Calculated properties

The band of the O-H stretch of OH bonded to Si and Sn (one mode per cell) at the reacting site before the step Sn-O-H* + HfCl4 → Sn-O-HfCl3* + HCl (earlier: SnCl4 binds at O-H and loses Cl as HCl, then H2O replaces the grafted group's Cl with OH, releasing HCl (three times)) on α-cristobalite SiO2(101) with 4.9 single silanols per nm² (1.6 nm² cell) was studied in rev-vdW-DF2, where its average length of the bonds undergoing the stretching vibration equals 0.979 Å.